DFT (r2SCAN) predicts that ZrW2AlC4 (space group C2/m) has a mean distance from the Al site to its 6 nearest neighbours of 2.181 Å. hybrid DFT (HSE06) gives AlGaO<sub>3</sub> (space group C2/c) a mean distance from the Al site to its 6 nearest neighbours of 1.918 Å.